* (31$\bar{4}$1) twin in AlB$_{2}$-type TiB$_{2}$: r2SCAN r$_{void}$,max (void center to nearest nucleus) 1.98 Å
* Li-rich antiphase boundary on (1 0 1) with displacement vector 1/2[1 -1 0] in L12 Al3Li: r2SCAN circumradius of the largest empty Delaunay sphere through the nuclei 2.00 Å
* asymmetric 50.1° grain boundary (2 -3 0)/(-2 8 -7) (Σ39) in fcc Rh: r2SCAN circumradius of the largest empty Delaunay sphere through the nuclei 2.24 Å
* Σ11 (113) symmetrical tilt grain boundary with a [1$\bar{1}$0] tilt axis in body-centered cubic tungsten: r2SCAN r$_{void}$,max (void center to nearest nucleus) 2.25 Å
* the (11-26)[1-100] symmetric tilt grain boundary in hcp Ti: r2SCAN (remark: r2SCAN puts another bulk phase lower; a lower structure may exist; may depend on the cell's size) r$_{void}$,max (void center to nearest nucleus) 2.15 Å
* the asymmetric 28° grain boundary (-5 5 -6)/(-1 1 -4) in θ-CuAl2: r2SCAN circumradius of the largest empty Delaunay sphere through the nuclei 2.14 Å
* the (31-41) twin boundary in hcp Ru: r2SCAN r$_{void}$,max (void center to nearest nucleus) 2.01 Å
* the Σ83 (735)[11-2] symmetric tilt grain boundary in fcc Cu: r2SCAN r$_{void}$,max (void center to nearest nucleus) 1.99 Å
* asymmetric 27.8° grain boundary (2 -8 7)/(-10 4 1) (Σ13) in fcc Ir: r2SCAN circumradius of the largest empty Delaunay sphere through the nuclei 2.19 Å
* Σ5 (001) twist grain boundary in fcc Ag: r2SCAN r$_{void}$,max (void center to nearest nucleus) 2.15 Å
* the (118)[1-10] symmetric tilt grain boundary in C11b MoSi2: r2SCAN r$_{void}$,max (void center to nearest nucleus) 2.03 Å
* Σ73 (1 1 12)[1-10] symmetric tilt grain boundary in bcc Mo: r2SCAN (remark: may depend on the cell's size) r$_{void}$,max (void center to nearest nucleus) 2.22 Å
* Σ11(441)/($\bar{2}$$\bar{2}$5)[1$\bar{1}$0] asymmetric tilt GB in fcc Au: r2SCAN (remark: a lower structure may exist; may depend on the cell's size) r$_{void}$,max (void center to nearest nucleus) 2.34 Å
* the Σ19 (532)[-111] symmetric tilt grain boundary in diamond-cubic Ge: r2SCAN (remark: a lower structure may exist; may depend on the cell's size) r$_{void}$,max (void center to nearest nucleus) 2.89 Å
* the (110) twin boundary in B20 CoSi: r2SCAN (remark: r2SCAN probably overstates its magnetism; a lower structure may exist) r$_{void}$,max (void center to nearest nucleus) 2.07 Å
* Σ99 (557)[1-10] symmetric tilt grain boundary in diamond-cubic C: r2SCAN (remark: a lower structure may exist) r$_{void}$,max (void center to nearest nucleus) 1.86 Å
* the Σ75 (7-51)[11-2] symmetric tilt grain boundary in diamond-cubic Si: r2SCAN r$_{void}$,max (void center to nearest nucleus) 2.70 Å
* Σ83 (119)[1-10] symmetric tilt grain boundary in rock-salt ZrN: r2SCAN r$_{void}$,max (void center to nearest nucleus) 3.55 Å
* (21$\bar{3}$3) twin boundary in hcp Re: r2SCAN r$_{void}$,max (void center to nearest nucleus) 2.08 Å
* (10$\bar{1}$2) symmetric tilt boundary about the [1$\bar{2}$10] axis in hexagonal close-packed Hf: r2SCAN r$_{void}$,max (void center to nearest nucleus) 2.23 Å
* Si-rich antiphase boundary on (1 1 1) with displacement vector 1/2[1 0 0] in fluorite NiSi2: r2SCAN circumradius of the largest empty Delaunay sphere through the nuclei 2.33 Å
* Σ3 (110) twist grain boundary in fluorite CoSi2: r2SCAN (remark: may include another fault beside the boundary; a lower structure may exist) r$_{void}$,max (void center to nearest nucleus) 2.31 Å
* Σ67 (776)[1-10] symmetric tilt grain boundary in bcc Ta: r2SCAN (remark: may depend on the cell's size) r$_{void}$,max (void center to nearest nucleus) 2.21 Å
* Σ31 (651)[-111] symmetric tilt grain boundary in rock-salt TiN: r2SCAN r$_{void}$,max (void center to nearest nucleus) 2.08 Å